Simulation summary

With r2SCAN, we obtain for DyCuOSe (space group P4/nmm, no. 129) (remark: 4f moments left out) a magnetization M of 0.00 μB/atom.

With HSE06, we obtain for CsRbCl₂F₂ (space group I4mm, no. 107) a calculated energy gap of 4.66 eV.